DFT results

r²SCAN run on Ca2La2Pt3 (R-3m, #166) finished: worst-axis ρ_0λ = 22.5 ×10⁻¹⁶ Ω m²
r²SCAN run on Sc3RhIn2Al3 (P-62m, #189) finished: worst-axis ρ_0λ = 25.5 ×10⁻¹⁶ Ω m²
r²SCAN run on IrCu4Zn3 (Immm, #71) finished: worst-axis ρ_0λ = 14.0 ×10⁻¹⁶ Ω m²
r²SCAN run on Ti5In6 (Immm) finished: worst-axis ρ_0λ = 57.7 ×10⁻¹⁶ Ω m²
r2SCAN+rVV10 run on La4AlTe3 (P2/c, #13) finished: worst-axis ρ_0λ = 43.8 ×10⁻¹⁶ Ω m²
r2SCAN+rVV10 run on Cu2CrTe4 (I-42m, #121) finished: worst-axis ρ_0λ = 151 ×10⁻¹⁶ Ω m²
r²SCAN run on ZrCuP (P-6m2, #187) finished: worst-axis ρ_0λ = 61.5 ×10⁻¹⁶ Ω m²
r²SCAN run on SrZnIn (Pnma, #62) finished: worst-axis ρ_0λ = 27.4 ×10⁻¹⁶ Ω m²